Simulation summary

## Si, nearest-neighbor Au$_\text{Si}$–Bi$_\text{Si}$ pair, charge -1, spin 1/2, about C1 symmetry, nucleus: Si with 4 Si at 2.36 to 2.37 Å, 3.81 Å from the atom with the most spin, mean of 2 alike
HSE06 results
Voronoi spin population of the atom: 0.032 electrons
site-projected net spin of s character (PAW sphere): 0.003 electrons
integrated p spin density inside the atomic PAW sphere: 0.011 electrons
atomic d spin population ρ$_d$ (PAW sphere): 0.001 electrons

## amorphous In-Zn-O with In:Zn = 1:3, O atom (of a hydroxyl; neighbours Zn at 2.07 Å (which has 4 O), In at 2.22 Å (6 O), In at 2.35 Å (6 O); H at 0.974 Å; 0.97 Å from the defect) at interstitial H (charge +1; as a hydroxyl; nearest metals Zn at 2.4 Å, In at 2.5 Å, Zn at 2.5 Å, In at 2.6 Å and Zn at 3.0 Å)
LAK ΔSCF on r2SCAN geometries results
remark: a learned potential made the glass; without the cell's charged background, about 0.2 eV higher per unit of positive charge
XPS chemical shift ΔE$_b$ of the O 1s level relative to its mean in the defect-free film: 2.22 eV

## amorphous Ga-Zn-O with Ga:Zn = 2:1, O atom (neighbours Ga at 1.87 Å (which has 5 O), Zn at 1.89 Å (4 O), Zn at 1.91 Å (4 O)), defect-free, quenched sample 5, 1 eV broadening, energy scale calibrated to ZnO's measured peak
r2SCAN with half a core hole results
remark: such values missed their lab check; a learned potential made the glass
O K-edge XAS peak position (5th of 5 peaks): 546.6 eV

## free-standing (001) slab of tetragonal (P42/nmc) Hf$_{0.5}$Zr$_{0.5}$O$_2$ with 6 cation layers, indexed on a 3.6 × 3.6 × 5.2 Å cell, Hf and Zr in alternate planes, with 1 NH3 taken up on each face per 26 Å² cell
r2SCAN on r2SCAN+rVV10 geometries results
remark: not checked against measurements; the film left that phase as it relaxed, and what it became depends on the search; the bare film is only metastable
ΔE per adsorbed NH$_3$ with respect to the clean film (negative when adsorption is favored): -1.488 eV

## adsorbed AlH(CH$_3$)$_2$ → adsorbed Al(CH$_3$)$_2$ + adsorbed H on Al/Ni-terminated NiAl(110) bearing 1.2 iPr-amd ligands per nm², 1.64 nm² cell, iPr-amd: N,N'-diisopropylacetamidinate
rev-vdW-DF2 results
remark: this method missed its lab check on clean surfaces' barriers; the clean surface's cell may differ in width
TS energy shift, covered minus clean surface, gas-referenced: 0.06 eV

## amorphous In-Zn-O with In:Zn = 2:1, In atom (bonded to 6 O; 3.76 Å from the defect) at interstitial H (charge +1; as a hydroxyl; nearest metals Zn at 2.4 Å, Zn at 2.5 Å, In at 2.6 Å, Zn at 2.6 Å and Zn at 3.0 Å)
r²SCAN results
remark: such values missed their lab check, which had only other elements; a learned potential made the glass
C_Q (e²qQ/h) of ¹¹⁵In: 55 MHz
electric field gradient asymmetry parameter: 0.66

## the gas-phase ligand exchange Pt(CH3)2(CO)2 + SiCl(CH3)3 → Pt(CH3)Cl(CO)2 + Si(CH3)4
PW6B95-D3(BJ)//ωB97X-D3(BJ) results
remark: not checked against measurements
enthalpy change from reactants to products at 298 K: 11.4 kJ mol⁻¹

## SiH3CH3 adsorbed on Si-terminated PtSi(011) (axes b < a < c) precovered with 4.4 PF3 per nm², 1.58 nm² cell
rev-vdW-DF2 results
remark: this method missed its lab check on clean surfaces; the layer rearranges into a lower form than its reference; the search may have missed a lower arrangement of the layer
E$_{ads}$ (negative if bound): -0.34 eV
ΔΔE_ads vs. clean surface (positive = weaker binding): -0.04 eV

## the reaction Al(CH3CH(CH2)CH3)3* → Al(CH3CH(CH2)CH3)2* + CH3CH(CH2)CH3* on Al/Cu-terminated θ-CuAl2(101)
harmonic transition-state theory on rev-vdW-DF2 results
remark: this method missed its lab check on barriers
lg(k$_{fwd}$/s⁻¹) at 200 °C: 11.0
lg(k$_{fwd}$/s⁻¹) at 300 °C: 11.2
lg(k$_{fwd}$/s⁻¹) at 400 °C: 11.3
log10(k$_{rev}$/s⁻¹) at 300 °C, per site at unit coverages: 5.7
base-10 logarithm of the reactive sticking coefficient at 300 °C: 0.0

## OH-terminated m-HfO$_2$(-111) (terminal OH: 2.3 nm⁻², bridging OH: 2.3 nm⁻²), surface Hf atom (bonded to 6 O, and to Cl of the adsorbate; 1.5 Å below the adsorbate-free surface's top heavy atom; one of 2 alike) beside reacted SiMeCl3 (split into CH3Cl2Si (on Hf and O) and Cl (on Hf)), coverage 0.76 per nm²
r2SCAN on r2SCAN+rVV10 geometries results
remark: other products may be lower
atoms-in-molecules (AIM) charge on Hf in the ground state: 2.62 e
Hf Bader charge (core-hole state, incl. hole charge): 2.75 e
range of initial-state Hf 4f7/2 core-level shifts among like atoms (max − min): 0.09 eV

## In-Ga-Zn oxide (amorphous, 4:1:1 metal atomic ratio), O atom (bonded to 4 In at 2.06 to 2.25 Å), defect-free, quenched sample 6
r²SCAN results
remark: such values missed their lab check; a learned potential made the glass
¹⁷O quadrupolar coupling constant C_Q: 2.13 MHz
electric field gradient asymmetry parameter: 0.37

## NiSi in Pnma, interstitial O, another low site, O next to 3 Si, host Ni displaced off the lattice sites, 1.17 Å from the nearest ideal Ni site
r²SCAN results
energy quantum of the softest of the three localised oxygen vibrations with the host held fixed: 46 meV
intermediate ħω of the three localized O modes in a rigid host lattice: 57 meV
highest O vibrational frequency ħω in the rigid-lattice approximation: 71 meV

## 3C-SiC, point defect Y$_\text{Si}$, charge +1, 2 unpaired electrons, no free-carrier scattering, 1e20 defects/cm³
r2SCAN + T-matrix and Boltzmann transport results
remark: this method missed its lab check on dopants that give free carriers; the defect's scattering is probably a little low; leaves out scattering by the defect's spin or reorientation; may not be converged in the phonon mesh
phonon thermal conductivity at 200 K: 210 W/(m·K)
phonon thermal conductivity at 400 K: 143 W/(m·K)
phonon thermal conductivity at 600 K: 108 W/(m·K)

## CH3 adsorbed on Ru(10-15) precovered with 7.4 CH3 per nm², 1.35 nm² cell
r2SCAN+rVV10//rev-vdW-DF2 results
remark: the same calculation in rev-vdW-DF2 missed its lab check on clean surfaces
E$_{ads}$ (negative if bound): -1.62 eV
ΔΔE_ads vs. clean surface (positive = weaker binding): 0.98 eV

## HI adsorbed on the Ir(111) surface with 1.9 preadsorbed Cp ligands per nm², 1.61 nm² cell
rev-vdW-DF2 results
remark: this method missed its lab check on clean surfaces; the layer rearranges into a lower form than its reference; an adsorbed state may be short-lived; the clean surface was searched harder than the layer; the clean surface's cell may differ in width; it binds differently on the clean surface
ΔΔE_ads vs. clean surface (positive = weaker binding): 0.23 eV

## adsorbed Re cluster of size n = 3 on Rh(111), lowest form found, unreacted with the surface
PBEsol results
remark: the same calculation in r2SCAN+rVV10 missed its lab check
energy per atom to break the cluster up completely into isolated adatoms on the surface: 0.88 eV
binding energy of one atom to the rest of the adsorbed cluster, relative to an isolated adatom (positive if bound): 1.78 eV
E$_{form}$ per atom (vs. bulk metal): 1.81 eV
binding energy per atom relative to free atoms (positive = bound): 6.97 eV